Mg7S5SeTe (R3m) was studied in hybrid DFT (HSE06), where its electron band mass equals 0.31 mₑ.
Within DFT-PBEsol, CaAgIn2 (R3m) is found to have a ρ × λ (directional average) of 15.28 10⁻¹⁶ Ω m², a ρλ figure of merit for basal-plane transport of 14.52 10⁻¹⁶ Ω m², a ρλ figure of merit for c-axis transport of 17.05 10⁻¹⁶ Ω m², a Poisson's ratio from the Hill-averaged bulk and shear moduli of 0.313, a longitudinal wave velocity of the polycrystalline aggregate of 3.400 km/s and a S-wave velocity of the polycrystalline material of 1.773 km/s.
ordered Mg0.25Cd0.75F2 (Immm) was studied in hybrid DFT (HSE06), where its calculated energy gap equals 5.53 eV.
Cd5S3Se2 (I-4m2) (+2% uniaxial strain along [001], other dimensions held) was studied in hybrid DFT (HSE06), where its average nearest-neighbour interatomic distance equals 2.602 angstrom, its shortest Cd nearest-neighbour distance equals 2.575 angstrom and its largest Cd–ligand distance in the first coordination shell equals 2.664 angstrom.